DFT results

Calculations on AuCuSb (P4/nmm) with MACE-MPA-0 (machine-learned potential) (remark: doubtful: it relaxed to a cell whose proportions differ from the given one's by over 8%) yield a lowest Γ-point phonon frequency excluding acoustic modes (imaginary reported as negative) of 39.47 cm⁻¹.
With DFT (PBE), we obtain for the yttrium silver oxide YAgO2 (P63/mmc) a lowest Γ-point phonon frequency excluding acoustic modes (imaginary reported as negative) of 30.84 cm⁻¹, an average electronic part of the relative permittivity of 4.915 and a polarization-averaged long-wavelength refractive index of 2.217.
With SevenNet-l3i5 (machine-learned potential), we obtain for LuYNi4Si4 (C2/m) a lowest Γ-point phonon frequency excluding acoustic modes (imaginary reported as negative) of 96.34 cm⁻¹.
Calculations on defect chalcopyrite ZnIn2Se4 (+2% biaxial strain in the (001) plane, other dimensions held) with DFT (PBE) yield a lowest Γ-point phonon frequency excluding acoustic modes (imaginary reported as negative) of 65.72 cm⁻¹.
Calculations on the calcium strontium tin oxide CaSrSn2O6 (P4/mmm) with DFT (PBE) yield a lowest Γ-point phonon frequency excluding acoustic modes (imaginary reported as negative) of -125.3 cm⁻¹.
Calculations on CaAg2GeO4 (I-42m) with DFT-LDA yield a lowest Γ-point phonon frequency excluding acoustic modes (imaginary reported as negative) of 29.48 cm⁻¹.
Calculations on SnSi3C2Ge2 (Pmm2) with MACE-MPA-0 (machine-learned potential) (remark: doubtful: it relaxed to a cell whose proportions differ from the given one's by over 8%) yield a lowest Γ-point phonon frequency excluding acoustic modes (imaginary reported as negative) of 74.35 cm⁻¹.
Calculations on B1 ZnO (+0.5% biaxial strain in the (001) plane) with DFT-LDA yield a lowest Γ-point phonon frequency excluding acoustic modes (imaginary reported as negative) of 227.1 cm⁻¹.
Calculations on CaGaGeH (P3m1) with PBE+D3 yield a lowest Γ-point phonon frequency excluding acoustic modes (imaginary reported as negative) of 138.9 cm⁻¹.
Calculations on Al2PAs (R3m) with PET-OMat-S+D3(BJ) (machine-learned potential) yield a lowest Γ-point phonon frequency excluding acoustic modes (imaginary reported as negative) of 81.12 cm⁻¹.
With DFT (PBEsol), we obtain for the sodium indium selenide NaInSe2 (R-3m) (+2.4% uniaxial strain along [1-100], other dimensions held) a lowest Γ-point phonon frequency excluding acoustic modes (imaginary reported as negative) of 88.03 cm⁻¹.
Calculations on InGaPSb (Pmm2) (-2.4% biaxial strain in the (001) plane) with CHGNet 0.3.0 (machine-learned potential) (remark: doubtful: it relaxed to a cell whose proportions differ from the given one's by over 8%) yield a lowest Γ-point phonon frequency excluding acoustic modes (imaginary reported as negative) of 41.92 cm⁻¹.
With SevenNet-0 (machine-learned potential), we obtain for Ga5P4As (I-4m2) a lowest Γ-point phonon frequency excluding acoustic modes (imaginary reported as negative) of 59.76 cm⁻¹.
With DFT (r2SCAN), we obtain for NiAs-type NiS (+2.4% biaxial strain in the (0001) plane) a lowest Γ-point phonon frequency excluding acoustic modes (imaginary reported as negative) of 65.58 cm⁻¹.
With MACE-MPA-0 (machine-learned potential), we obtain for 4H-SiC (P63mc) (+2% uniaxial strain along [11-20], other dimensions held) a lowest Γ-point phonon frequency excluding acoustic modes (imaginary reported as negative) of 186.6 cm⁻¹.
Calculations on HfZr (P-6m2) (+1% biaxial strain in the (0001) plane) with DFT-LDA yield a lowest Γ-point phonon frequency excluding acoustic modes (imaginary reported as negative) of 75.88 cm⁻¹.
With SevenNet-0 (machine-learned potential), we obtain for the magnesium copper oxide MgCuO2 (Pm) a lowest Γ-point phonon frequency excluding acoustic modes (imaginary reported as negative) of 35.30 cm⁻¹.
Calculations on Mg2SnSiSb4 (I-4) with SevenNet-0 (machine-learned potential) yield a lowest Γ-point phonon frequency excluding acoustic modes (imaginary reported as negative) of 43.06 cm⁻¹.
With PET-MAD-S 1.6 (machine-learned potential), we obtain for Pt2Te2SeS (Pm) a lowest Γ-point phonon frequency excluding acoustic modes (imaginary reported as negative) of 82.06 cm⁻¹.
Calculations on the magnesium zinc oxide MgZnO2 (P4/mmm) (+1.5% biaxial strain in the (001) plane) with PET-OMat-S+D3(BJ) (machine-learned potential) yield a lowest Γ-point phonon frequency excluding acoustic modes (imaginary reported as negative) of 172.8 cm⁻¹.
Calculations on TlLiOS (P4/nmm) with vdW-DF-cx yield a lowest Γ-point phonon frequency excluding acoustic modes (imaginary reported as negative) of -91.88 cm⁻¹.
With MACE-MPA-0 (machine-learned potential), we obtain for the bismuth antimonide Bi2Sb (C2/m) a lowest Γ-point phonon frequency excluding acoustic modes (imaginary reported as negative) of 36.86 cm⁻¹.
Calculations on CoTiSn (P63/mmc) with PET-OMat-S (machine-learned potential) yield a lowest Γ-point phonon frequency excluding acoustic modes (imaginary reported as negative) of 94.12 cm⁻¹.
With PET-OMat-S (machine-learned potential), we obtain for intermetallic NiPtAg2Co4 (P4/mmm) a lowest Γ-point phonon frequency excluding acoustic modes (imaginary reported as negative) of -98.36 cm⁻¹.
Calculations on the tantalum manganese sulfide Ta3MnS6 (P63/mcm) with MACE-MPA-0 (machine-learned potential) yield a lowest Γ-point phonon frequency excluding acoustic modes (imaginary reported as negative) of 41.19 cm⁻¹.
Calculations on Fe3NiSi8 (Pmmm) with MACE-MPA-0 (machine-learned potential) yield a lowest Γ-point phonon frequency excluding acoustic modes (imaginary reported as negative) of 68.58 cm⁻¹.
With DFT (PBE), we obtain for quartz (SiO2) (P3221) a lowest Γ-point phonon frequency excluding acoustic modes (imaginary reported as negative) of 112.5 cm⁻¹, an average electronic part of the relative permittivity of 2.418, a polarization-averaged long-wavelength refractive index of 1.555 and a double refraction (n_e − n_o) of 0.009. Experimentally, it has an electronic permittivity of 2.4 (α-quartz), a refractive index of 1.55 (quartz, visible range) and a size of the birefringence of 0.009 (quartz (amethyst), single crystal).
With DFT (PBEsol), we obtain for the strontium niobium oxide SrNbO3 (Pm-3m) (on the lattice of SrTiO3) a lowest Γ-point phonon frequency excluding acoustic modes (imaginary reported as negative) of 131.2 cm⁻¹.
Calculations on B3NP2 (Imm2) with DFT (PBEsol) yield a lowest Γ-point phonon frequency excluding acoustic modes (imaginary reported as negative) of 286.5 cm⁻¹.
Calculations on Mg2SSe (P3m1) (at 4 GPa) with DFT (PBE) yield a lowest Γ-point phonon frequency excluding acoustic modes (imaginary reported as negative) of 65.64 cm⁻¹ and an average electronic part of the relative permittivity of 4.356.
Calculations on W2S3Se (Pmm2) (+1% uniaxial strain along [001]) with PBE+D3(BJ) yield a lowest Γ-point phonon frequency excluding acoustic modes (imaginary reported as negative) of 27.75 cm⁻¹.
Calculations on TiPd2Ir (Fm-3m) with PET-OMAD-S (machine-learned potential) yield a lowest Γ-point phonon frequency excluding acoustic modes (imaginary reported as negative) of 106.9 cm⁻¹.